Simulation summary

formula	space group	system	method	remark	result
the reaction RuCp2* + H* → Ru(Cp)* + CpH* on Ru/Si-terminated CsCl-type RuSi(110)	-	-	r2SCAN+rVV10//rev-vdW-DF2	this method puts whole depositions too far uphill	reaction energy (each species adsorbed separately) -1.22 eV
4H-SiC	P6₃mc	Si-site Ga, 4H polytype, charge 0, spin 1/2, on the hexagonal site of Si, about C1 symmetry, nucleus: Si with 4 C at 1.87 to 1.91 Å, 1.87 Å from the atom with the most spin	r2SCAN on HSE06 geometries	rough, as it's sensitive to the k-mesh; the isotropic part lacks core polarization	isotropic ²⁹Si hyperfine coupling a 14.9 MHz; axial ²⁹Si hyperfine coupling b (A∥ = a + 2b) -1.68 MHz